DFT results

crystal, space group, case, functional, perpendicular relaxation of the outermost silver atoms away from the slab's central plane [Å]
rhombohedral Ag3NSeO3, No. 161, "(11-20) slab, outermost layer Ag, subsurface O", DFT (r2SCAN), -0.63